Task: estimate the r2SCAN+rVV10 result for Nd5BiTe4 in Immm, orthorhombic (remark: 4f moments left out).
Answer: magnetic moment 0.00 μB per atom